Q: What does transition-state theory on rev-vdW-DF2//r2SCAN+rVV10 give for methoxo(methyl)bis(methylcyclopentadienyl)hafnium adsorbed on a full inhibitor layer of bis(dimethylamino)dimethylsilane (bound by SiMe2(NMe2)2 → SiC6H17N2* + ½ H2; 1.9 per nm²) on bare Ru(0001) (1.57 nm² cell, gas at 10 Pa) (remark: not checked against measurements; with estimated vibrations)?
A: The log10 of the equilibrium fractional coverage by the intact molecule, ignoring reactions (250 °C) is -9.0.

Q: What does transition-state theory on ωB97M-V//r2SCAN+rVV10 give for tetrakis(dimethylamido)hafnium adsorbed on a full inhibitor layer of butyltrihydroxysilane (bound by Si(nBu)(OH)3 + NH2* → SiC4H11O3* + NH3; 3.4 per nm²) on a-Si3N4 with 4.3 NH2/nm² and 4.3 NH/nm² (1.16 nm² supercell, gas pressure 10 Pa) (remark: not checked against measurements; one patch of a glass that a learned potential made; the slab has a lower form; with estimated vibrations)?
A: The log10 of the equilibrium fractional coverage by the intact molecule, ignoring reactions (250 °C) is -7.2.

Task: estimate the transition-state theory on rev-vdW-DF2//r2SCAN+rVV10 result for RuO4 adsorbed on a full inhibitor layer of 2,2,6,6-tetramethyl-3,5-heptanedione (enol) (bound by Hthd + OH* → C11H19O2* + H2O; 1.4 per nm²) on amorphous SiO2 with 4.1 OH per nm² (1.45 nm² cell, gas at 10 Pa) (remark: not checked against measurements; one patch of a glass that a learned potential made; the reference layer relaxed to a lower form; the slab has a lower form; with estimated vibrations).
Answer: log10 of the equilibrium fractional coverage by the intact molecule, ignoring reactions (250 °C) -9.0

Q: What does transition-state theory on optB88-vdW//r2SCAN+rVV10 give for Mo(CO)6 adsorbed on a full inhibitor layer of N,N-dimethylaniline (bound by PhNMe2 → C8H10N* + ½ H2; 2.0 per nm²) on bare W(110) (1.48 nm² cell, gas at 10 Pa) (remark: not checked against measurements; with estimated vibrations)?
A: The log10 of the equilibrium fractional coverage by the intact molecule, ignoring reactions (250 °C) is -9.3.

Task: estimate the transition-state theory on optB88-vdW//r2SCAN+rVV10 result for HfI4 adsorbed on a full inhibitor layer of butanethiol (bound by BuSH + OH* → C4H9S* + H2O; 3.3 per nm²), less one molecule per cell, on a-HfO2 (6.7 OH/nm²) (1.19 nm² supercell, gas pressure 10 Pa) (remark: not checked against measurements; one patch of a glass that a learned potential made; with estimated vibrations).
Answer: log10 of the equilibrium fractional coverage by the intact molecule, ignoring reactions (250 °C) -0.1